DFT results

formula  symmetry  case  functional  remark  result  measured
NiTa2Se6  C2/m  at a pressure of 1 GPa  r2SCAN+rVV10  -  mean atomic volume 21.3 Å3/atom  -
Si3C4  C2/m  using the Ge3C4 cell parameters  r2SCAN  -  directionally averaged hole effective mass (harmonic mean) 0.405 m0  -
W2RuPt  P4/mmm  -  r2SCAN-L  -  ΔEf -0.11 eV per atom  -
Sc3InAlN5  R3m  at a pressure of 2 GPa  r2SCAN  -  mean atomic volume 11.0 Å3/atom  -
V6Ga2C  I4/mmm  (100) in-plane biaxial strain of -0.75%  PBEsol  doubtful: the cells may differ in a second way, such as a distortion that only some of them made, so their differences needn't come from the stated change  DOS near EF (about ±0.2 eV) 0.791 states/eV per atom; E_strain -0.308 meV per atom; half-trace of the in-plane stress tensor (compression negative) -0.355 GPa  -
ZrTiSn2Se2  P4mm  -  SOGGA  -  DOS near EF (about ±0.2 eV) 0.391 states/eV per atom; isotropic shear modulus μ (Hill approximation) 47.70 GPa; Hill-averaged Young's modulus 124.4 GPa; stiffness matrix element C11 174.1 GPa; stiffness matrix element C12 89.22 GPa; stiffness matrix element C13 50.02 GPa  -
BaNiO3  P63mc  (0001) in-plane biaxial strain of +1.5%  BEEF-vdW  -  E_strain 2.887 meV per atom; half-trace of the in-plane stress tensor (compression negative) 2.510 GPa  -
Xe  P63/mmc  -  DD-PBE0  -  theoretical band gap Eg 10.12 eV  Xe (solid): band gap 9.3 eV (direct)
Mo3Sb  Pm-3n  +2% biaxial strain in the (001) plane  r2SCAN  -  density 10.02 g/cm³; avg. NN distance rNN 2.628 Å; minimum first-shell distance around Sb 2.833 Å; longest Sb–neighbour distance in the first coordination sphere 2.902 Å; out-of-plane strain ε⊥ for the (001) orientation -1.336 %  -
Pt3SSe2Te3  P3m1  -  rev-vdW-DF2  -  DOS near EF (about ±0.2 eV) 0.353 states/eV per atom  -
C26H16S2  P2/c  -  r2SCAN+D4  -  ΔEf -0.02 eV per atom  -
LaCo  P63/mmc  (0001) in-plane biaxial strain of +1%, no out-of-plane cell relaxation  PBEsol+SOC  -  DOS near EF (about ±0.2 eV) 0.698 states/eV per atom; maximum spin magnetic moment on a single atom 0.718 μB; magnitude of the largest atomic orbital magnetic moment 0.028 μB  -
Y6Ga3O2  I4/mmm  -  rMS-RPBEl  -  DOS near EF (about ±0.4 eV) 0.390 states/eV per atom  -
Gd2S3-type Y2O3  -  -1% [010] uniaxial strain  HSE06  -  length of lattice vector a 5.964 Å; cell length b 3.271 Å; unit-cell parameter c 12.97 Å; density 5.928 g/cm³; avg. NN distance rNN 2.251 Å; minimum first-shell distance around O 2.205 Å  unstrained Y2O3 (Ia-3): density 5.01 g/cm³ (298 K)
Ga6Al2Se5S3  P3m1  -  r2SCAN+D3(BJ)  -  me* 0.67 m0  -
Pd4Au5  I4/mmm  -  SevenNet-0 (machine-learned potential)  -  bulk elastic modulus 143 GPa  -